H_i in a supercell of m-HfO₂(010) between Mo(110) electrode slabs, interface 1, 3.5 Å between the defect and the outermost electrode plane, in m-phase HfO₂, 9.4·10¹³ cm⁻² | r2SCAN (remark: one site in one model; the defect moves or rebonds away from this site; only one void was searched; not checked against measurements) | defect formation energy for electrons exchanged with the electrode Fermi level, with respect to H₂ molecules 0.42 eV
N_O in a stack of (010)-oriented m-HfO₂ between (001)-oriented TiN electrodes with an O excess of 7.5 nm⁻², in m-HfO₂, 4.5 Å from the outermost atomic plane of the electrode at interface 1, coordinated by 3 Hf, 9.4×10¹³ cm⁻² | LAK (remark: one site in one model; not checked against measurements) | formation energy with EF at the electrode Fermi level, relative to N₂ and O₂ molecules 4.26 eV